First-principles data

HSE06 hybrid DFT gives Cu2CdSiSSe3 (space group Cm) (remark: without LO-TO splitting) a highest phonon wavenumber at q = 0 (without LO–TO splitting) of 478 cm^-1.

DFT (PBEsol) gives LiNbO2 (space group P63/mmc) (+2% axial strain in the [11-20] direction) (remark: without LO-TO splitting) a highest phonon wavenumber at q = 0 (without LO–TO splitting) of 695 cm^-1.

DFT-LDA predicts that KMg4Bi3 (space group R-3m) (remark: without LO-TO splitting) has a highest phonon wavenumber at q = 0 (without LO–TO splitting) of 275 cm^-1.

BEEF-vdW predicts that CuAgCoBr4 (space group I-4) has a mean atomic volume of 30.0 Å³/atom.

r2SCAN meta-GGA predicts that ZrTi2Al2 (space group P4/mbm) has a lattice parameter a of 7.494 Å, a cell parameter along the c axis of 3.174 Å, a crystallographic density Dx of 4.489 g/cm³ and an average distance from each atom to its closest neighbor of 2.695 Å.

AM05 gives LaCo2Si2 (space group Fmmm) a density of states N(E) averaged over approximately EF ± 0.4 eV of 0.796 states/eV per atom.

PET-MAD-S 1.6 (machine-learned potential) predicts that Ti6PtSn (space group Pm-3) has a lowest zone-center optical phonon frequency (negative if imaginary) of 106.8 cm^-1.

DFT (PBEsol) predicts that In2GaN2As (space group P3m1) has a mean atomic volume of 17.5 Å³/atom.

r2SCAN meta-GGA gives CrCo2In (space group I4/mmm) a total magnetic moment per atom of 0.89 μB/atom. As measured, CrCo2In (L2_1, Fm-3m) has a saturation moment per atom of 0.295 μB (5 K).

HSE06 hybrid DFT predicts that NaLiCu2S2 (space group Imm2) has a formation enthalpy of -0.80 eV atom⁻¹.

HSE06 hybrid DFT predicts that Ca3In6BiSb2 (space group C2/m) has a density of states N(E) averaged over approximately EF ± 0.4 eV of 0.343 states/eV per atom.

HSE06 hybrid DFT gives BaSrSb2O4Cl2 (space group Amm2) a formation enthalpy of -2.15 eV atom⁻¹.